{"formula": "GaN(10-10), with one NH2 on each top Ga and one H on each top N", "case": "band of the bend of NH bonded to three Ga (the lower in wavenumber of 2 such; one mode per cell) at the reacting site before the step N-H* + SiMe3(NMe2) → N-SiMe3* + HNMe2, 1.0 nm² cell", "xc": "r2SCAN+rVV10", "remark": "not checked against measurements", "infrared intensity (per cell, field normal to the surface) [km/mol]": 0.2}
{"formula": "SiO2 on the polar faces of 4H-SiC", "case": "interstitial H (charge 0; spin moment 1 μB; 1.2 Å into the amorphous SiO2 from the interface at the Si face (0001) of 4H-SiC; nearest its centre are H at 0.0 Å, C at 1.1 Å and H at 1.8 Å) in a stack", "xc": "PBEsol on HSE06 geometries", "remark": "atoms' shifts narrowly missed their lab check; one small model of the interface", "initial-state C 1s binding-energy shift caused by the defect (one atom 1.1 Å from the defect's centre) [eV]": -0.71, "initial-state Si 2p binding-energy shift caused by the defect (one atom 2.5 Å from the defect's centre, the lower in value of 2 sorts there) [eV]": -0.05, "initial-state Si 2p binding-energy shift caused by the defect (one atom 2.5 Å from the defect's centre, the higher in value of 2 sorts there) [eV]": 0.02, "initial-state Si 2p binding-energy shift caused by the defect (one atom 2.7 Å from the defect's centre) [eV]": -0.33, "initial-state O 1s binding-energy shift caused by the defect (one atom 2.8 Å from the defect's centre) [eV]": -0.03, "initial-state C 1s binding-energy shift caused by the defect (one atom 2.8 Å from the defect's centre) [eV]": 0.69}
{"formula": "splitting of surface-bound Zn(C2H5)(acac) into Zn(C2H5)* and acac* at Co(0001)", "case": "acac: acetylacetonate", "xc": "harmonic transition-state theory on r2SCAN+rVV10//rev-vdW-DF2", "remark": "the same calculation in rev-vdW-DF2 missed its lab check on barriers; a bond is so stretched that an adsorbate may be little more than its pieces; the path may not begin at the reactant's pose; no saddle, as the path falls straight to the products", "log10 of the forward rate constant in s⁻¹ (200 °C)": 12.0, "log10 of the forward rate constant in s⁻¹ (300 °C)": 12.0, "log10 of the forward rate constant in s⁻¹ (400 °C)": 12.0}
{"formula": "NO on P's site in free-standing monolayer phosphorene", "xc": "r2SCAN+rVV10 + SOC", "remark": "such values missed their lab check", "transition level above valence band (0/-1) [eV]": 1.57, "transition level below conduction band (0/-1) [eV]": -0.54, "transition level relative to the vacuum level (0/-1) [eV]": -3.62}
{"formula": "clean InAs (110)", "case": "reaction Sb (adatom) + As (top layer) → Sb (top layer) + As (adatom) (an adatom's exchange into the top layer), surface supercell of 1.57 nm²", "xc": "transition-state theory on r2SCAN+rVV10", "remark": "not checked against measurements", "log10 of the rate constant of crossing the barrier in s⁻¹ (400 °C)": 6.7, "log10 of the rate constant of crossing the barrier in s⁻¹ (550 °C)": 7.8, "log10 of the rate constant of crossing the barrier in s⁻¹ (700 °C)": 8.5}
{"formula": "SiHI2 adsorbed on Si-terminated PtSi(011) (b < a < c) precovered with 10.1 F nm⁻²", "case": "A = 1.58 nm²", "xc": "rev-vdW-DF2", "remark": "the surface itself rearranges; the layer rearranges into a lower form than its reference; an adsorbed state may be short-lived; the layer has a lower arrangement that the search missed; may include a further rebuilding of the surface", "shortest bond from adsorbate Si to surface Si [Å]": 2.43, "longest I-Si bond length within the adsorbate [Å]": 2.45, "Si-H bond length within the adsorbate [Å]": 1.49}
{"formula": "the aqueous conversion of [Ba(H3SiO4)(H2O)8]⁺ (capped square antiprismatic, singlet, ligand bound by 1 OH, protonated at O ×2 and coordinated O) to [Ba(H3SiO4)(H2O)7]⁺ (dodecahedral, singlet, ligand bound by 1 OH, protonated at O ×2 and coordinated O)", "case": "balanced by liquid water; ligand, in any protonation state: silicate", "xc": "LC-ωPBE-D3(BJ)/SMD//B3LYP-D4 with no outer waters", "remark": "not checked against measurements", "standard Gibbs energy change at 25 °C [kJ/mol]": 0.5}
{"formula": "aminated m-HfO2(001) (3.8 μ-NH2 nm⁻², 3.8 μ-OH nm⁻²)", "case": "reacted hexafluorobutadiene (split into C4F5 (on O) and F (on Hf)), surface concentration Γ = 0.95 nm⁻²", "xc": "r2SCAN on r2SCAN+rVV10 geometries", "remark": "the surface is metastable, as it has a lower form; other products may be lower", "shift of the vacuum level by the adsorbate (relative to the adsorbate-free surface) [eV]": 0.68}
{"formula": "rutile GeO2", "sg": "P42/mnm", "case": "Ru on Ge's site, charge +1, spin 3/2, about D2h symmetry, nucleus: Ge with 6 O at 1.87 to 1.95 Å, 3.48 Å from the atom with the most spin, mean of 4 alike", "xc": "DD-PBE0 on HSE06 geometries", "remark": "the isotropic part lacks core polarization", "isotropic ⁷³Ge hyperfine coupling a [MHz]": -0.49, "axial ⁷³Ge hyperfine coupling b (A∥ = a + 2b) [MHz]": -0.12}
{"formula": "gas-phase dissociative electron attachment e⁻ + Hf(NMe2)3(O2CH) → Hf(NMe2)3 + O2CH⁻", "xc": "ωB97M-V//ωB97X-D3(BJ)", "remark": "not checked against measurements", "thermochemical threshold energy at 0 K [eV]": 2.55}
{"formula": "uncharged aqueous species [Pt(CH2N5)(OH)(H2O)2]", "case": "square planar, singlet, ligand bound by 1 ring N; ligand, in any protonation state: 5-aminotetrazolate", "xc": "ωB97M-V/SMD//B3LYP-D4 with no outer waters", "intrinsic atomic orbital charge on Pt [e]": 0.84, "intrinsic atomic orbital charge on the 5-aminotetrazolate ligand [e]": -0.63, "mean intrinsic atomic orbital charge per water ligand [e]": 0.17, "intrinsic atomic orbital charge on the hydroxide ligand [e]": -0.55, "intrinsic atomic orbital charge on the most positive H [e]": 0.448}
{"formula": "hydroxylated anatase TiO2(001) surface (4.7 terminal OH/nm²)", "case": "C atom (in C2H5O; bonded to 2 H, O and C) of the adsorbed product of the step OH* + EtOH → OEt* + H2O, surface concentration Γ = 0.78 nm⁻²", "xc": "r2SCAN+rVV10", "remark": "the real surface's full reconstruction is left out; the product may have lower forms", "shortest bond length C-H [Å]": 1.09, "longest bond length C-H [Å]": 1.10, "bond length C-O [Å]": 1.44, "bond length C-C [Å]": 1.51, "height above the adsorbate-free surface's top heavy atom [Å]": 1.3}